Computed values

Within r²SCAN, Ir1 Mg4 Pt1 Si2 (P-6m2) is found to have a volume of 16.7 Å³/atom. Within SevenNet-l3i5 (machine-learned potential), lutetium substituting for platinum in Pt1 S1 (P4_2/mmc) (on 1 of 16 sublattice sites) is found to have a substitution energy of -2.71 eV. In substituting for Ga in Ga2Te5 (I4/m) (1 in 8) was studied in GGA-PBEsol, where its substitution energy equals 0.12 eV. BaAg2SiSe2Te2 (C2) was studied in SevenNet-l3i5 (machine-learned potential) (remark: without LO-TO splitting), where its highest zone-center phonon frequency equals 393 cm-1. Within HSE, FePdSb4 (P21/c) is found to have a density of states within about 0.4 eV of the Fermi level of 0.320 states/eV per atom. A film, in (001) orientation, of Bi1 Ni1 Se1 (ca. 9 Å thick, outermost bismuth exchanged for antimony) was studied in HISS, where its theoretical band gap equals 0.00 eV. A (10-10) slab of Cu5 Ni1 (P-3m1) (8.7 Å thick film) was studied in HSE, where its density of states within about 0.2 eV of the Fermi level equals 0.241 states/eV per atom, its spin polarisation near the Fermi level equals -8.05 % and its largest spin moment on one atom equals 1.010 μB. Cu1 Hf1 Si4 Zr1 (Cmcm) was studied in HSE, where its theoretical band gap equals 0.00 eV. Within SG4, a neutral palladium vacancy in Mg2 Pd3 Zr3 (P6_3/mcm) (pure-element reservoirs, 32-atom supercell) (remark: doubtful: it includes the strain energy of another functional's geometry) is found to have a formation energy of 2.64 eV. Cr2 Mg2 O7 (C2/m) was studied in PET-OMat-S (machine-learned potential), where its bulk modulus equals 108 GPa. Within r²SCAN, beryllium substituting for gallium in Ga1 In1 O4 Zn1 (R3m) (on 1 of 4 sublattice sites) is found to have a net spin moment of the cell of 1 μB and a largest spin moment on one atom of 0.688 μB. ordered PuSb0.25P0.75 (Pm-3m) was studied in HSE, where its density of states within about 0.4 eV of the Fermi level equals 0.841 states/eV per atom, its spin polarisation near the Fermi level equals 94.26 % and its largest spin moment on one atom equals 4.843 μB. Within r²SCAN+D3(BJ)-ATM+SOC, Al4 Pt1 Ru3 (Pmmm) is found to have a density of states within about 0.4 eV of the Fermi level of 0.499 states/eV per atom. Within r²SCAN, O2 Sb1 Zr2 (Fmmm) is found to have a density of 7.060 g/cm³, a mean distance to the nearest neighbour of 2.375 Å and a mean distance from Sb to its 22 nearest neighbours of 3.421 Å. Within rVV10, selenium substituting for sulfur (site 1 of 4) in Hf2 Nb1 S8 Zr1 (P-3m1) (on 1 of 24 sublattice sites) is found to have a substitution energy of 0.67 eV. Within HSE, a (001) slab of Br6 K2 V1 (C2/m) (11.8 Å thick film) is found to have a theoretical band gap of 1.88 eV. Mn5 Ta1 (Cmmm) was studied in PET-OMat-S (machine-learned potential), where its shear modulus (Hill average) equals 76.63 GPa, its Young's modulus (Hill average) equals 197.1 GPa, its highest zone-centre vibration of the computed cell equals 274.3 cm⁻¹, its Poisson's ratio (Hill average) equals 0.286, its longitudinal speed of sound in a polycrystal equals 5.022 km/s and its transverse speed of sound in a polycrystal equals 2.748 km/s. Within HSE06+D3(BJ), a 2D slab of Se2 Ta1 (Cmce) (layer count 3) is found to have a density of states within about 0.2 eV of the Fermi level of 0.679 states/eV per atom. Within HSE06+D3(BJ), a 2D slab of Al1 In1 Se3 (R3m) (layer number N = 1) (remark: doubtful: it includes the strain energy of another functional's geometry) is found to have a formation energy of -0.67 eV/atom. Neutral interstitial phosphorus in Al7 As5 P2 (I-4m2) (periodic cell with 70 atoms) was studied in PBEsol+D3(BJ), where its net spin moment of the cell equals 1 μB and its largest spin moment on one atom equals 0.224 μB. A (111) slab of Mo1 Zn3 (Pm-3m) (6.6 Å thick film) was studied in r²SCAN, where its mean distance to the nearest neighbour equals 2.626 Å, its distance between the film's outermost nuclei equals 4.607 Å and its shortest distance between two atoms equals 2.578 Å. Within HSE, tellurium substituting for sulfur (site 5 of 6) in Cd3 Hg1 S6 Zn2 (P3m1) (on 1 of 18 sublattice sites) (remark: doubtful: it includes the strain energy of another functional's geometry) is found to have a substitution energy of 0.31 eV. Within TPSS, indium substituting for aluminum (next to 4 As) in Al3 As2 Ga1 P2 (P-4m2) (on 1 of 12 sublattice sites) (remark: doubtful: it includes the strain energy of another functional's geometry) is found to have a substitution energy of 0.78 eV. Within LDA, TiCu9 (C2/m) is found to have a density of states within about 0.4 eV of the Fermi level of 0.425 states/eV per atom.